{"compound": "hydrogenated amorphous carbon (a-C:H) with 36% H (modelled as C96H54)", "system": "one H2O molecule, at one cell's lowest site, centred 2.15 Å from the nearest atom of the undisturbed glass, closest contact H to C 2.06 Å", "method": "PBE0-D3(BJ) on r2SCAN+rVV10 geometries", "remark": "not checked against measurements; the glass is a bond-switching model; for the intact gas, which may also react with the glass", "E(host + dissolved gas) − E(host) − E(free gas) [eV]": -0.37}